Calculated properties

Formula; System; Theory; Remark; Mean energy of the majority-spin Se p level in the conduction band (above the valence band edge) [eV]; Bottom of the majority-spin Se p level in the conduction band (above the valence band edge) [eV]; Top of the majority-spin Se p level in the conduction band (above the valence band edge) [eV]; Filling of the majority-spin Se p level in the conduction band [%]; Share on Se of the majority-spin Se p level in the conduction band [%]
Se-doped β-Ga₂O₃ (C2/m, 4.17% of Ga sites substituted, 1.6×10²¹ cm⁻³); neutral dopant in a periodic supercell, site coordinated by 4 O, undoped r2SCAN lattice parameters, C_s site symmetry, without SOC; TASK on r²SCAN geometries; "not checked against measurements; another form is close in energy, and other methods may prefer it"; 5.32; 4.94; 5.75; 0.0; 42